Computed values

monoclinic Cu$_{2}$OF$_{2}$ (space group C2/m) by rev-vdW-DF2 (remark: doubtful) => b-axis lattice constant 8.432 Å
AlBN2 (space group Amm2) by rev-vdW-DF2 => b-axis lattice constant 2.785 Å, c 15.08 Å, mass per unit volume 2.787 g/cm^3, average distance from each atom to its closest neighbor 1.572 Å, min. N–1NN distance 1.424 Å, first-shell N bond distance (max.) 1.705 Å
orthorhombic Pb$_{2}$C (space group Imm2), at 4 GPa by PBEsol (remark: doubtful) => b-axis lattice constant 12.48 Å, c 6.013 Å
PbO, atomically thin sheet by r2SCAN (remark: doubtful: two programs disagree under PBEsol) => b-axis lattice constant 3.612 Å, ⟨d$_{NN}$⟩ (Pb site, 3-fold coordination) 2.308 Å